DFT results

c-In₂O₃, Cu substituting for In (Cu_In), charge -1, spin 1/2, on the In site with 6 O at a mean 2.19 Å, about C2 symmetry, nucleus: In with 6 O at 2.13 to 2.23 Å, 3.72 Å from the atom with the most spin, mean of 2 alike by r²SCAN on HSE06 geometries → e²Qq/h of ¹¹⁵In 109 MHz, integrated spin magnetization in the atom's Voronoi volume 0.001 electrons